- GaSe, doped with 10^17.8 cm⁻³ Cd, grown at 650 °C with anion share 1: VASP (PBEsol with hybrid band edges) log₁₀ of the free-hole density n_h in cm⁻³ 16.61, base-10 logarithm of the compensating charge per cubic centimeter 17.05, log₁₀ solid solubility (cm⁻³) 16.83, μ − μ_sat 0.328 eV
- WS2 doped to 10^20.7 cm⁻³ with tantalum and grown at 1100 °C with the anion chemical potential a fraction 0.7 of the way from the anion-poor to the anion-rich limit: VASP (PBEsol) log₁₀ of the free-hole density n_h in cm⁻³ 20.70, log₁₀ solid solubility (cm⁻³) 20.97, μ − μ_sat -0.230 eV
- ZnTe doped to 10^19.42 cm⁻³ with phosphorus and grown at 600 °C with the anion chemical potential a fraction 0.3 of the way from the anion-poor to the anion-rich limit: VASP (PBEsol) log₁₀ of the free-hole density n_h in cm⁻³ 19.42, acceptor transition level relative to the VBM 0.0447 eV, μ − μ_sat -0.0963 eV
- germanium (dopant: gallium, concentration: 10^19.9 atoms/cm³, growth temperature: 800 °C): VASP (PBEsol with hybrid band edges) log₁₀ of the free-hole density n_h in cm⁻³ 19.90, base-10 logarithm of the compensating charge per cubic centimeter 12.46, log₁₀ solid solubility (cm⁻³) 20.58, μ − μ_sat -0.432 eV